Within optB86b-vdW on r2SCAN geometries, solute Cu atoms in Ag (Fm-3m) (remark: the same calculation in r2SCAN missed its lab check on differences between solutes) is found to have an equilibrium activation energy of diffusion by vacancies, from its most stable site of 1.57 eV.
Within PBEsol on r2SCAN geometries, solute Cd atoms in Ti (P6_3/mmc) (remark: the same calculation in r2SCAN missed its lab check on differences between solutes; this route is in doubt) is found to have an equilibrium activation energy of diffusion by vacancies, from its most stable site of 2.65 eV.
Solute Be atoms in Nb (Im-3m) was studied in optB86b-vdW on r2SCAN geometries (remark: the same calculation in r2SCAN missed its lab check on differences between solutes), where its equilibrium activation energy of diffusion by vacancies, from its most stable site equals 3.30 eV.
Within r²SCAN, solute La atoms in W (Pm-3n) (remark: this method missed its lab check on differences between solutes) is found to have an equilibrium activation energy of diffusion by vacancies, from its most stable site of 5.33 eV.
Solute Re atoms in Os (P6_3/mmc) was studied in optB86b-vdW on r2SCAN geometries (remark: the same calculation in r2SCAN missed its lab check on differences between solutes), where its equilibrium activation energy of diffusion by vacancies, from its most stable site equals 6.44 eV.